Computed values

- chalcopyrite TlCuS2 (I-42d): r2SCAN ρ 6.19 g/cm³, cohesive energy Ec 3.29 eV atom⁻¹, N(EF) 0.02 per eV per atom [observed: density 6.32 g/cm³ (chalcopyrite)]
- Ba₃Np₂Hf₂O₁₃ (I4/mmm): r2SCAN ρ 8.22 g/cm³, formation energy with respect to competing phases 122 meV/atom, cohesive energy Ec 6.56 eV atom⁻¹
- RbPO₃ (rubidium polyphosphate) (P2₁/c): r2SCAN ρ 3.29 g/cm³, cohesive energy Ec 4.98 eV atom⁻¹
- Zr3NiPd2 (Cmcm): r2SCAN ρ 8.28 g/cm³, formation energy with respect to competing phases 9 meV/atom, cohesive energy Ec 5.58 eV atom⁻¹, N(EF) 0.55 per eV per atom
- Li₃CuFe₂O₆ (C2/m): r2SCAN+U ρ 4.51 g/cm³, formation energy with respect to competing phases 28 meV/atom
- KTh₂Te₆ (Amm2): r2SCAN+rVV10 ρ 6.57 g/cm³, formation energy with respect to competing phases -33 meV/atom, cohesive energy Ec 4.47 eV atom⁻¹, N(EF) 0.09 per eV per atom
- MgFeCo (Imma): PBE ρ 5.64 g/cm³, formation energy with respect to competing phases 69 meV/atom, cohesive energy Ec 3.79 eV atom⁻¹, N(EF) 0.96 per eV per atom
- PdBi (Cmcm): r2SCAN ρ 12.19 g/cm³, cohesive energy Ec 3.44 eV atom⁻¹, N(EF) 0.428 per eV per atom [observed: PdBi (sobolevskite, P63/mmc): density 11.88 g/cm³ (X-ray density)]